DFT results

[r2SCAN meta-GGA] CuZnF5 (P21/c): ρ_calc = 4.61 g/cc, decomposition energy (negative if stable) = 42 meV atom⁻¹, crystal binding energy relative to isolated atoms = 3.41 eV/atom
[r2SCAN meta-GGA] N2 Sc1 Ti2 (C2/m): ρ_calc = 4.62 g/cc, decomposition energy (negative if stable) = 70 meV atom⁻¹, crystal binding energy relative to isolated atoms = 6.27 eV/atom, N(EF) = 0.34 per eV per atom
[r²SCAN+rVV10] Ag2 Ge1 Hg1 S3 Se1 (Pc): ρ_calc = 5.89 g/cc, decomposition energy (negative if stable) = 18 meV atom⁻¹, crystal binding energy relative to isolated atoms = 3.15 eV/atom
[r2SCAN meta-GGA] MgAg2Cd2 (C2/m): ρ_calc = 8.19 g/cc, decomposition energy (negative if stable) = 15 meV atom⁻¹, crystal binding energy relative to isolated atoms = 2.03 eV/atom, N(EF) = 0.23 per eV per atom
[r2SCAN meta-GGA] Fe14GaGe (P4/mmm): ρ_calc = 7.89 g/cc, decomposition energy (negative if stable) = 64 meV atom⁻¹, crystal binding energy relative to isolated atoms = 4.50 eV/atom, N(EF) = 0.51 per eV per atom
[r²SCAN+rVV10] ordered Cd0.4Zn0.6S (R3m): ρ_calc = 4.49 g/cc, decomposition energy (negative if stable) = 31 meV atom⁻¹, crystal binding energy relative to isolated atoms = 3.16 eV/atom
[r2SCAN meta-GGA] CsTbS2 (P63/mmc): ρ_calc = 5.05 g/cc, decomposition energy (negative if stable) = -146 meV atom⁻¹
[r2SCAN meta-GGA] Al2 O1 Y4 (I4/mmm): ρ_calc = 4.19 g/cc, decomposition energy (negative if stable) = 81 meV atom⁻¹, crystal binding energy relative to isolated atoms = 4.91 eV/atom, N(EF) = 0.33 per eV per atom